Computed values

* Li2ZnGe (F-43m): r2SCAN static dielectric constant 31.8
* Zn<sub>2</sub>(TeO<sub>3</sub>)Cl<sub>2</sub> (P2<sub>1</sub>/m, #11): r2SCAN+rVV10 static dielectric constant 14.1
* orthorhombic tin difluoride: r2SCAN static dielectric constant 13.5
* CsTlF<sub>4</sub> (Amm2, #38): r2SCAN static dielectric constant 7.0